| Crystal | Symmetry | System | Method | Remark | Result |
|---|---|---|---|---|---|
| YbOCl | R-3m | [11-20] axis strained uniaxially by -1% | HSE06+D3 | 4f levels left out | calculated smallest direct gap 6.504 eV; hole mass (harmonic mean over directions) 2.020 m_e; energy relative to the unstrained cell 0.743 meV/atom; uniaxial stress, positive in tension -1.281 GPa |
| C2H6Zn | P2_1/c | pressurized to 1 GPa | LDA | - | calculated smallest direct gap 4.383 eV |